Crystal & Case & Functional & Remark & Stable charge state at the VBM of 4H-SiC [e] & Most stable charge state when E$_F$ lies at the CBM of 4H-SiC [e] \\
\hline
interstitial C near the interface between nitrided SiO$_2$ and the polar faces of 4H-SiC & 0.6 Å into the amorphous SiO2 from interface 2, the C face, (000-1), of 4H-SiC against nitrided SiO2, bonded to 1 C + 3 Si at charge +2, bonded to 1 C + 2 Si at charge -4 & TASK & one site in one model; shallow levels aren't counted; includes a wider rearrangement of the stack; its depth differs with its charge & 2 & 0.00 \\